Crystal & Symmetry & Case & Functional & Remark & Result \\
\hline
the aqueous cleavage of the Hf-N bond of Hf(OH)3-NHHf(OH)3 (a cluster model of the oxidised surface of a nitride of Hf) by HF2⁻ & - & 3 further explicit waters, etchant at 1 mol/L, a path on which the metal first binds the new group & r²SCAN-D4/SMD//B3LYP-D4 & this method missed its lab check; rough, as its top isn't a saddle; the metal has fewer neighbors than in many solids, so may react far more easily than its film; the metal may hold too few waters; ωB97M-V's barriers on metals are below measured ones; forms with a further bridge, which can be much lower, were left out & Gibbs free energy barrier at 25 °C (largest rise from the reactants or any preceding minimum) 59.6 kJ/mol; log10 of the per-bond transition state theory rate in s⁻¹ at 25 °C in 1 M etchant 2.3 \\
short-circuited Pt(111)/wurtzite Al₀.₆₇Sc₀.₃₃N(0001)/Pt(111) capacitor & - & 8 cation planes thick, ordered alloy with zigzag chains of the rarer cation, fcc Pt strained to fit the film, abrupt single-domain model, with Sc in place of all the outermost cations at its top interface, polarized away from the top interface, at the interface that the polarization points away from & r²SCAN+rVV10 & not checked against measurements & interplanar distance from the film's interfacial cation layer to the nearest electrode plane 2.67 Å; buckling of the interfacial electrode plane 0.09 Å; area-normalized Bader charge of the adjacent half-electrode 0.62 e/nm²; mean Bader charge q_Bader of the film's outermost N -1.47 e; maximum height of the film's N atoms above its outermost cation plane 1.34 Å \\
clean (010) face of orthorhombic NiSi (Pnma, shortest axis b) & - & C atom (bonded to 2 H, C and S) of intact adsorbed BuSH, coverage 0.89 per nm² & r²SCAN ΔSCF on r²SCAN+rVV10 geometries & its lab check passed, but had no case like this; the thin slab distorts; the surface is metastable, as it has a lower form; at best metastable, as a reacted form is lower & C 1s BE (vs. E_F, one-point calibration to experiment) 285.40 eV \\
titanium-doped ZrO₂ in the polar Pca2_1 phase, Ti on 12.5% of cation sites & - & (111) film at +2% biaxial strain, one quasi-random Zr28Ti4O64 cell, uniform polarization reversal with the polar and spacer layers swapping roles & r²SCAN+rVV10 & this method missed its lab check; the polar phase is strongly distorted; real films switch at far lower fields & intrinsic coercive field from the maximum slope of the switching path, forward 3.6 MV/cm; intrinsic coercive field from the maximum slope of the switching path, backward 3.6 MV/cm \\
intermediate of the gas-phase ligand exchange Ir(acac)(cod) + Al(CH3)3 → Ir(CH3)(cod) + Al(acac)(CH3)2 & - & singlet, with both the old and the new bonds; acac: acetylacetonate, cod: 1,5-cyclooctadiene & ωB97M-V//ωB97X-D3(BJ) & not checked against measurements & H − H(separated reactants) at 298 K -91.6 kJ/mol \\
ordered Mg₀.₅Zn₀.₅Se & No. 115 & Nb_Mg center, an ordered alloy & r²SCAN+rVV10 with HSE06 band edges & a charge may not be stable & q_max (stable charge states) 3 e \\
indium zinc oxide (amorphous, 2 In per 1 Zn) & - & In atom (bonded to 5 O; 3.14 Å from the defect) at an O vacancy (charge +2; the missing O was bonded to 2 In and 1 Zn; nearest metals In at 2.4 Å, Zn at 2.6 Å, In at 2.8 Å, In at 3.0 Å and In at 3.1 Å) & r²SCAN & such values missed their lab check, which had only other elements; a learned potential made the glass & C_Q(¹¹⁵In) 258 MHz; asymmetry parameter η of the electric field gradient tensor 0.37 \\
diffusive transport of ruthenium along the Rh(111)/TiN(111) coincidence interface (TiN terminated by Ti) & - & matched at 16:13 surface cells, rotated by 13.9°, TiN strained by -0.4% and -0.4% & r²SCAN & this method missed its lab check; an idealized interface & E(substitutional Ru) − E(most stable Ru state there) 0.00 eV \\
the reactant complex of the gas-phase protolysis NbBr5 + (CH3)2NNH2 → Nb(CH3N(CH3)NH)Br4 + HBr & - & singlet & ωB97M-V//ωB97X-D3(BJ) & not checked against measurements & H − H(separated reactants) at 298 K -105.8 kJ/mol \\
TiRu & No. 221 & V_Ru–C complex, C next to 1 Ru and 4 Ti & r²SCAN & not checked against measurements & binding energy E_b between the vacancy and the C interstitial (zero-point vibrations omitted, positive if binding is favourable) 0.99 eV; interstitial C–vacancy binding energy including zero-point energy (positive = attractive) 1.00 eV \\
amorphous phase of GeS₂ & - & one Cl2 molecule, at one cell's lowest site, centred 3.15 Å from the nearest atom of the undisturbed glass, closest contact Cl to S 3.07 Å & rev-vdW-DF2 on r²SCAN+rVV10 geometries & not checked against measurements; a learned potential made the glass; for the intact gas, which may also react with the glass & energy of solution from the gas phase (negative if energetically favourable) -0.58 eV \\
Si(100)-(2×1), with one Br on each dimer atom & - & one impact of a neutral 25 eV Cl atom, incident along the normal, on a line that passes 0.93 Å from Br 2.1 Å above the top and 0.70 Å from Si at the top, slab at 0 K, depths below the host's highest atom, negative above it & r²SCAN molecular dynamics & one trajectory, not a mean & E_kin of the projectile at 0.8 fs 25.30 eV; E_kin of the projectile at 6.1 fs 25.35 eV; E_kin of the projectile at 11.5 fs 25.36 eV; E_kin of the projectile at 16.9 fs 24.25 eV; E_kin of the projectile at 22.7 fs 16.25 eV; E_kin of the projectile at 25.8 fs 10.86 eV \\
C dangling-bond centre (C adatom over second-layer C, three Si neighbours) near the SiO₂ interface of polar-face 4H-SiC & - & 0.5 Å into the amorphous SiO2 from interface 1, the Si face, (0001), of 4H-SiC against SiO2, total charge 0, reaction: among the atoms of C• + H2O, a step that breaks Si-C and O-H and forms C-H & LC-ωPBE & one path at one site in one model; the start is hardly a minimum; not checked against measurements & initial-state energy on the reaction path, measured from the bare neutral dangling bond and isolated H₂O 0.10 eV \\
gallium zinc oxide (amorphous, 1 Ga per 1 Zn) & - & Zn atom (bonded to 4 O at 1.92 to 2.08 Å), defect-free, quenched sample 6 & LAK on r²SCAN geometries & such values missed their lab check; a learned potential made the glass & ⁶⁷Zn NQCC (C_Q) -15.5 MHz \\
Si_Ga point defect close to the interface of amorphous SiO₂ on amorphous InGaZnO₄ & - & 3.7 Å into the amorphous InGaZnO4 from interface 2, at a site bonded to 5 O, Fermi level at the VBM of amorphous InGaZnO4, against Si and α-Ga & r²SCAN & one site in one model; not checked against measurements & formation energy of the +1 charge state -4.64 eV \\
single vanadium atom on the (100) face of iridium & - & - & r²SCAN+rVV10 & - & nearest Ir neighbor distance in the transition-state geometry of the most favorable hop 2.24 Å; transition-state height above the clean surface's topmost atom, for the lowest-barrier hop 1.74 Å; Bader charge at the saddle point of the lowest-barrier hop 1.06 e; magnitude of the adatom's Hirshfeld magnetic moment (spin only) at the easiest hop's transition state 1.66 μ_B \\